Calculated properties

crystal; space group; functional; result
Zn16SbP7N24; Pm; r2SCANh; "calculated band gap with spin-orbit coupling 3.41 eV; density 5.57 g/cm³; energy above competing phases 24 meV/atom"
BaCaYRu4Si4; Cmmm; r2SCAN; calculated band gap 0.00 eV
Y4Rh2N; P4/mmm; r2SCAN; volume 20.0 Å³ per atom
TmRhSn; P-62m; r2SCAN; "shear modulus 49 GPa; Young's modulus 130 GPa"